orthorhombic Ga2Al2As3Bi (space group Cmm2) / PBEsol / formation energy from the elements: -0.21 eV per atom
tetragonal TiVPd2Si4 (space group P4/mmm) / HSE06 / formation energy from the elements: -0.47 eV per atom